DFT results

Within r2SCAN on HSE06 geometries, the Al_Ga–V_Ga center in alpha-GaN (q = -2, S = 1/2, approximately C1 symmetry) is found to have an integrated spin density summed over all Al sites of 0.00 electrons, an integrated spin density summed over all Ga sites of -0.02 electrons and an integrated spin density summed over all N sites of 1.02 electrons.
Within r2SCAN+rVV10//rev-vdW-DF2, N2H4 on NH-precovered Ir(111) (7.8 NH/nm²) (A = 1.03 nm²) (remark: the same calculation in rev-vdW-DF2 missed its lab check on clean surfaces; the layer rearranges into a higher form than its reference, and a lower one may exist) is found to have a chemisorption or physisorption energy (negative if bound) of -1.06 eV and a change in E_ads with respect to the pristine surface (positive = less strongly bound) of 0.93 eV.
Within HSE06 (partly with r2SCAN force constants) + T-matrix and Boltzmann transport, Re_Al in alpha-Al2O3 in R-3c (1 × 10^20 defects per cm^3, each with charge +1 and 3 unpaired electrons, no scattering by free carriers, mean over crystal directions) (remark: the same calculation in r2SCAN missed its lab check on dopants that give free carriers; the defect's scattering is probably a little low; leaves out scattering by the defect's spin or reorientation; may not be converged in the phonon mesh) is found to have a lattice thermal conductivity at room temperature with defect scattering from force-constant changes only of 34.1 W/(m·K).
Within scalar-relativistic r2SCAN, an isolated pair of neutral Sr and Sb atoms (lowest electronic state found, spin-unrestricted) is found to have a ⟨S²⟩ value at R = 1.3 Å of 0.75, a ⟨S²⟩ value at R = 1.4 Å of 0.75, a ⟨S²⟩ value at R = 1.5 Å of 0.75, a ⟨S²⟩ value at R = 1.6 Å of 0.75, a ⟨S²⟩ value at R = 1.8 Å of 0.75 and a ⟨S²⟩ value at R = 2 Å of 0.76.